Computed values

interstitial oxygen near the 4H-SiC(1-100)/SiO2 interface, located 0.1 Å inside the amorphous SiO2 layer from interface 2, coordinated by 1 C + 2 Si at charge +2 and by 2 Si at charge -2; hybrid DFT (HSE06) (remark: one site in one model; a metastable level; its rebonding leaves an atom further out short of a bond; its depth differs with its charge; this method missed its lab check; includes rebonding); vertical transition level for charge -1 to -2 above the VBM of 4H-SiC: 3.44 eV; E_rel (q: -1 → -2, after the vertical transition): 1.28 eV; ΔQ (-1/-2): 19.6 amu^½ Å